Simulation summary

monoclinic TiZrHfN (space group Cm) (superlattice period 1 + 1) was studied in BEEF-vdW, where its heat of formation equals -0.86 eV atom⁻¹.
Within PET-OMat-S (machine-learned potential), orthorhombic GaPd2Ca2 (space group Fdd2) is found to have a volume of 22.1 Å^3/atom.
Pt2Pd2Ni2AlGa (space group Pmmm) (2 + 2 superlattice) was studied in DFT-PBEsol, where its volume equals 13.3 Å^3/atom.
tetragonal AlWNbTa (space group P4mm) (superlattice period 1 + 1) was studied in RPA@r2SCAN, where its heat of formation equals -0.13 eV atom⁻¹.